Calculated properties

Task: estimate the DFT-r2SCAN result for tetragonal Mn₂NbNi₄Sb₄Ti (space group No. 82).
Answer: largest atomic moment 4.12 μB, magnetisation 0.54 T, size of the spin polarisation at Fermi level 15 % and lead of parallel spins over the best other order 16 meV per magnetic atom

Task: estimate the r2SCANh result for rhombohedral bismuth indate (space group No. 161) (remark: without LO-TO splitting).
Answer: highest zone-center phonon frequency 639 cm-1

Q: What does DFT-r2SCAN give for the monoclinic Os₅ScZr₄(132̄) surface (space group No. 12)?
A: The work function is 3.5 eV.

Q: What does r2SCAN+rVV10 give for hexagonal AsGa₃S₃ (space group No. 186)?
A: The shear modulus is 33 GPa and the Young's modulus is 82 GPa.

Q: What does DFT-r2SCAN give for IrPS (space group Pca21)?
A: The bulk modulus is 201 GPa.

Q: What does r2SCAN with independent particles and HSE06's gap give for monoclinic F₄₂Si₁₃ (space group No. 6)?
A: The Abbe number is 9.1, the spread of the onset of absorption between polarisations is 4.52 eV, the electronic permittivity by independent particles is 1.78, the limiting solar efficiency of a film 500 nm thick is 3.2 % and the absorption coefficient at 589 nm is 0.00 per μm.

Q: What does DFT-r2SCAN give for orthorhombic CuK₂S₄V (space group No. 70)?
A: The volume is 25 Å³/atom.

Task: estimate the G₀W₀@r2SCAN, with spin-orbit coupling where it matters, at 300 K result for monoclinic O₁₂Sn₅Ti (space group No. 7) (start: r²SCAN, carriers: electrons).
Answer: density-of-states mass of the electrons by G0W0 0.43 mₑ

Q: What does DFT-r2SCAN give for HfTa6O12 (space group Imm2)?
A: The density is 10.47 g/cm³, the energy above competing phases is 42 meV/atom, the cohesive energy is 7.49 eV/atom and the states at Fermi level is 0.22 per eV per atom.

Task: estimate the DFT-HSE06 result for monoclinic ordered Hf₀.₅Ti₀.₅O₂ (space group No. 13).
Answer: calculated band gap 5.0 eV
In experiments on Hf0.5Ti0.5O2 (orthorhombic, Pbcn), the optical gap is 3.42 eV (nanostructure, nanocrystalline sputtered film, allowed indirect transition, optical transmission).

Task: estimate the r2SCAN's bands fitted to HSE06's (with spin-orbit coupling) result for monoclinic AgTe₇ (space group No. 5) (temperature: 600, bands: hse06, carriers: electrons, doping: 19).
Answer: band gap of the bands used, in HSE06 with spin-orbit coupling 0.71 eV

Task: estimate the r2SCAN+rVV10 result for tetragonal AgCu₂Se₄Ta (space group No. 111).
Answer: bulk modulus 34 GPa

Q: What does an independent-particle absorption spectrum (r2SCAN+rVV10, shifted to HSE06's gap) give for spinel CdS₄Sc₂?
A: The calculated height of the onset of absorption above the band gap is 0.23 eV, the birefringence at 589 nm is 0.000 and the refractive index at 589 nm is 2.70.

Q: What does DFT-PBEsol give for rhombohedral CaN₂Ta (space group No. 166)?
A: The net magnetic moment is 0.0 μB/atom.

Task: estimate the DFT-r2SCAN result for SrNd3Te4 (space group R-3m) (remark: 4f moments left out).
Answer: net magnetic moment 0.0 μB/atom

Task: estimate the DFT-PBEsol result for hexagonal As₄NbSc₃ (space group No. 194).
Answer: density 5.75 g/cm³, energy above competing phases 58 meV/atom and states at Fermi level 0.07 per eV per atom

Task: estimate the DFT-r2SCAN result for the hexagonal CaNd₃Sc₄Te₈(202̄1) surface (space group No. 186).
Answer: surface energy 0.7 J/m2

Task: estimate the DFT-HSE06 result for orthorhombic CaO₅Ti₂ (space group No. 59).
Answer: calculated least direct gap 4.83 eV

Task: estimate the DFT-r2SCAN result for monoclinic LiNi₄O₅ (space group No. 12).
Answer: lead of parallel spins over the best other order -49.4 meV per magnetic atom

Q: What does DFT-r2SCAN give for LiY3O3N (space group Pm-3m)?
A: The density is 5.28 g/cm³, the energy above competing phases is 72 meV/atom, the cohesive energy is 6.25 eV/atom and the states at Fermi level is 0.15 per eV per atom.

Task: estimate the Boltzmann equation in r2SCAN+rVV10 result for monoclinic Ga₂RbTe₃Tl (space group No. 12) (temperature: 300).
Answer: mean lattice thermal conductivity in r2SCAN with dispersion forces at 300 K 0.62 W/(m K), lattice thermal conductivity in its worst direction at 300 K by the Boltzmann equation in r2SCAN 0.44 W/(m K), ratio of the best direction's lattice thermal conductivity to the worst's at 300 K by the Boltzmann equation in r2SCAN 2.08, mean width of the phonons, as a share of their frequency, at 300 K by the Boltzmann equation in r2SCAN 5.08 % and share of the lattice thermal conductivity that is tunnelling between modes at 300 K by the Boltzmann equation in r2SCAN 27.54 %

Q: What does DFT-r2SCAN give for trigonal AgBa₂Ni₂ (space group No. 164)?
A: The formation energy is 0.0 eV/atom.

Task: estimate the r2SCAN+rVV10 result for the hexagonal SeTeW(101̄5) surface (space group No. 186) (remark: may be polar).
Answer: surface energy 0.8 J/m2

Task: estimate the DFT-r2SCAN result for LaHfO₂N oxynitride perovskite (remark: without LO-TO splitting).
Answer: highest zone-center phonon frequency 788 cm-1